Compound, Symmetry, System, Method, Ionization potential [eV]
TaNbO5, P2_1/m, "(010) face, 3.8 Å thin film", HSE06@PBE, 7.93
cubic scandium nitride, -, "(001) face, 11.2 Å thin film", r2SCAN, 3.67